## Ti at the Mo(110)/TiN(001) coincidence interface, A = 0.84 nm² per solute, coincidence lattice of 12:10 surface meshes, azimuthal rotation 26.2°, TiN strained by -1.9% and -4.1%
r²SCAN results
remark: this method missed its lab check; an idealized interface, with no sites tried inside the TiN; the fracture surfaces are metastable
Rice-Wang ΔW_sep per solute, solute retained on the cleaved Mo surface (< 0 embrittling): -0.12 eV
change in work of separation per area for cleavage that leaves the solute on molybdenum: -0.02 J/m^2

## isolated neutral Ni–La atom pair, lowest-energy state found, zero impact parameter, as a function of c.m. collision energy
scalar-relativistic PBE0 results
remark: not checked against measurements
closest-approach distance at 1 eV: 1.698 angstrom
closest-approach distance at 3 eV: 1.625 angstrom
closest-approach distance at 10 eV: 1.481 angstrom
closest-approach distance at 30 eV: 1.296 angstrom
closest-approach distance at 100 eV: 1.065 angstrom
closest-approach distance at 300 eV: 0.858 angstrom

## [PbF₂(OH)]⁻ anion in water, trigonal-pyramidal geometry, singlet state
ωB97M-V/SMD//B3LYP-D4 with no outer waters results
bond order between lead and fluorine from Wiberg analysis: 0.40
Pb–hydroxido Wiberg BO: 0.54

## monoclinic zirconium(IV) oxide, substitutional calcium impurity at the zirconium site, charge -2, atom: Zr with 7 O at 1.96 to 2.32 Å, 3.9 Å from the defect
HSE06 ΔSCF on r2SCAN geometries results
remark: such values missed their lab check, which had only other elements
ΔBE(Zr 3d) vs. defect-free bulk: -0.53 eV

## pristine Ru(0001), reaction [C2H5O]* + HfI4 → I* + [C2H5O]HfI3 at a full inhibitor layer of ethanol (bound by EtOH → C2H5O* + ½ H2; 5.7 per nm²), less one molecule per cell,, supercell area 1.57 nm², p_gas = 10 Pa
transition-state theory on rev-vdW-DF2//r2SCAN+rVV10 results
remark: not checked against measurements; a lower path may exist; from a constrained structure, not a true saddle; the top may be a constrained point on the way into the layer; with estimated vibrations
lg(k/s⁻¹) for the reaction starting from the adsorbed state, 250 °C: 8.0

## diamond cubic elemental silicon, substitutional bromine atom
HSE06 results
lower limit of the stable charge states: 0.00 e

## OH-terminated amorphous SiO₂ (4.1 OH nm⁻²), reaction OH* + iPrOH → OiPr* + H2O (iPrOH = isopropanol), 1.45 nm² of surface per supercell
r2SCAN+rVV10 results
remark: one patch of a glass that a learned potential made; the slab has a lower form
Si–O separation at the saddle point for the bond that forms: 1.79 angstrom
H-O distance at the transition state (a bond that the reaction forms, shorter of two): 1.20 Å
H-O distance at the transition state (a bond that the reaction forms, longer of two): 1.28 Å
shorter of the two scissile oxygen–hydrogen bond distances at the transition state: 1.16 angstrom
oxygen–hydrogen distance in the transition state for the longer of the two such bonds broken in the reaction: 1.20 angstrom
dTS(Si–O) of the bond cleaved in the reaction: 1.81 angstrom

## bare W(110), reaction Hf(NMe2)4 → Hf(NMe2)3* + NMe2* (Hf(NMe2)4 = tetrakis(dimethylamido)hafnium) at a full inhibitor layer of bis(dimethylamino)dimethylsilane (bound by SiMe2(NMe2)2 → SiC4H12N* + C2H6N*; 1.3 per nm²), 1.48 nm² cell
optB88-vdW//r2SCAN+rVV10 results
remark: not checked against measurements; the inhibitors move aside, over an unknown barrier
reaction energy before product desorption, relative to the separated reactants: 0.92 eV

## wurtzite aluminium nitride, substitutional cadmium impurity at the aluminum site, defects of charge -1 at 1 × 10²⁰ cm⁻³, no scattering by free electrons or holes
r2SCAN + T-matrix and Boltzmann transport results
remark: this method missed its lab check on dopants that give free carriers; the defect's scattering is probably a little low
average rate of phonon scattering by defects at 2 THz from bond-stiffness changes alone: 0.20 ns⁻¹
average rate of phonon scattering by defects at 3 THz from bond-stiffness changes alone: 1.2 ns⁻¹
average rate of phonon scattering by defects at 4 THz from bond-stiffness changes alone: 5.7 ns⁻¹
average rate of phonon scattering by defects at 6 THz from bond-stiffness changes alone: 160 ns⁻¹
average rate of phonon scattering by defects at 8 THz from bond-stiffness changes alone: 85 ns⁻¹
average rate of phonon scattering by defects at 12 THz from bond-stiffness changes alone: 63 ns⁻¹

## free-standing rs-GaN(100) (bulk space group Fm-3m, thickness of 5 cation layers), unpassivated
PBEsol on r2SCAN+rVV10 geometries results
remark: not checked against measurements
γ_surf (mean of both faces): 1.0 J/m^2
formation energy E_f with respect to bulk wurtzite (P63mc): 1105.6 meV per cation
energy of the crystal that it was cut from relative to the bulk wurtzite (P63mc) phase: 873.2 meV per cation
absolute vacuum-level difference between the two surfaces: 0.01 eV

## m-hafnium(IV) oxide, substitutional zirconium impurity at the hafnium site paired with a substitutional silicon impurity at the hafnium site, charge state 0, C1 symmetry
PBEsol at r2SCAN's lattice results
remark: the structure may be metastable in r2SCAN
mean Si–O distance (defect Si to 3 O neighbours): 1.685 angstrom

## Ta at the Σ3(112)[11̄0] symmetric tilt GB in fcc Cu, substituted for Cu, areal solute concentration 1.6 atoms/nm²
r2SCAN + Landauer transport results
remark: this method missed its lab check on pure metals' clean boundaries; may not be converged
segregation-induced change in GB specific resistance: 0.419 fΩ m²
specific resistance: 0.524 fΩ m²
1 − T̄ (T̄ = mean electron transmission probability): 37.1 %
conductance per area from the Landauer formula: 0.7082 ×10¹⁵ S/m²